Calculated properties

Mn2ReCdGe2 (Cccm) by r2SCAN+rVV10 -> density of states within about 0.4 eV of the Fermi level 0.452 states/eV per atom, spin polarisation near the Fermi level -40.07 %, largest spin moment on one atom 3.555 μB, energy of mixing from Mn3CdGe2 and Re3CdGe2 in the P6/mmm structure -33.52 meV/atom
SrRh6Sb3As (P-6m2) by DFT-PBEsol -> density of states within about 0.4 eV of the Fermi level 0.466 states/eV per atom
SrPdAg4 (F-43m), neutral Ag vacancy, 24-atom cell by DFT-r2SCAN -> density of states within about 0.4 eV of the Fermi level 0.293 states/eV per atom
Sc9ZrIn2 (P4/mmm), Hf_Sc center (site 2 of 4), 5.56% Hf by AM05 -> density of states within about 0.4 eV of the Fermi level 1.354 states/eV per atom
Fe5Co (P4/mmm) by DFT-r2SCAN -> density of states within about 0.4 eV of the Fermi level 0.510 states/eV per atom, spin polarisation near the Fermi level -37.06 %, largest spin moment on one atom 2.764 μB
Hf3Cu2Zn3 (P-62m) by DFT-r2SCAN -> density of states within about 0.4 eV of the Fermi level 0.733 states/eV per atom
CaPdCd (Pnma), V_Ca^{×} center, 24-atom cell by r2SCAN+D3(BJ) -> density of states within about 0.4 eV of the Fermi level 0.378 states/eV per atom
Mo3Si4 (I4/mmm), V_Si^{×} center (10-fold site), 35-atom cell by DFT-PBEsol -> density of states within about 0.4 eV of the Fermi level 0.339 states/eV per atom
Co3Si (P6_3/mmc), Mg_Si center, 1 in 6 by DFT-r2SCAN (remark: doubtful: the cells may be in different spin or electronic states, so their differences needn't come from the stated change) -> density of states within about 0.4 eV of the Fermi level 0.917 states/eV per atom
VRh2Ga (P4/mmm) by DFT-HSE06 -> density of states within about 0.4 eV of the Fermi level 0.503 states/eV per atom
Sr2Ni3Pd3Sn (P1) by DFT-r2SCAN -> density of states within about 0.4 eV of the Fermi level 0.696 states/eV per atom, shear modulus (Hill average) 28.46 GPa, Young's modulus (Hill average) 77.28 GPa, energy of mixing from Sr2Pd6Sn and Sr2Ni6Sn in the C2/m structure 15.39 meV/atom, Poisson's ratio (Hill average) 0.358, longitudinal speed of sound in a polycrystal 4.043 km/s
LaCo4B (P6/mmm) by DFT-PBEsol -> density of states within about 0.4 eV of the Fermi level 1.145 states/eV per atom, spin polarisation near the Fermi level -53.91 %, largest spin moment on one atom 1.618 μB
Ti2PdSi2 (C2/m), Si_Pd^{×} center, 30-atom cell by AM05 -> density of states within about 0.4 eV of the Fermi level 0.596 states/eV per atom
Tl2CuNiF6 (P4/mmm), Zn_Tl center, 1 in 6 by HSE03 (remark: not the ground state) -> density of states within about 0.4 eV of the Fermi level 0.068 states/eV per atom, spin polarisation near the Fermi level -100 %, net spin moment of the cell 8 μB, largest spin moment on one atom 1.806 μB
Mo2WAl3O12 (C2/m) by DFT-PBEsol (remark: doubtful: the cells may differ in a second way, such as a distortion that only some of them made, so their differences needn't come from the stated change) -> density of states within about 0.4 eV of the Fermi level 0.171 states/eV per atom, energy of mixing from WAlO4 and MoAlO4 in the Cmmm structure -30.86 meV/atom
CoAl6Si2 (P31m) by DFT-HSE06 -> density of states within about 0.4 eV of the Fermi level 0.199 states/eV per atom
hcp aluminum, Nb_Al center, 3.12% Nb by DFT-r2SCAN (remark: doubtful: the k-mesh, or the interpolation on it, may be too coarse) -> density of states within about 0.4 eV of the Fermi level 0.353 states/eV per atom
YbAg2Si2 (I4/mmm), Pb_Ag center, 1 in 10 by SCAN (remark: doubtful) -> density of states within about 0.4 eV of the Fermi level 0.236 states/eV per atom
WMoRh2Co4 (Amm2) by DFT-PBEsol -> density of states within about 0.4 eV of the Fermi level 0.829 states/eV per atom, spin polarisation near the Fermi level -2.22 %, largest spin moment on one atom 0.516 μB
SrCo6S8 (R-3) by DFT-PBEsol (remark: doubtful: the average over energy may be far from the value at the Fermi level itself, and can even change the other way) -> density of states within about 0.4 eV of the Fermi level 0.599 states/eV per atom
Ti5Mo3Al4N4 (P3m1) by DFT-r2SCAN -> density of states within about 0.4 eV of the Fermi level 0.515 states/eV per atom
MnAu14Ge (Amm2) by DFT-r2SCAN -> density of states within about 0.4 eV of the Fermi level 0.338 states/eV per atom, spin polarisation near the Fermi level -3.89 %, largest spin moment on one atom 4.370 μB
La4Rh3 (I-43d), Rh_i^{×} center, 28-atom cell by r2SCAN+SOC (remark: doubtful: the average over energy may be far from the value at the Fermi level itself, and can even change the other way) -> density of states within about 0.4 eV of the Fermi level 0.567 states/eV per atom
Ca2AuGa (P4/mmm), V_Ga^{×} center, 32-atom cell by DFT-HSE06 -> density of states within about 0.4 eV of the Fermi level 0.483 states/eV per atom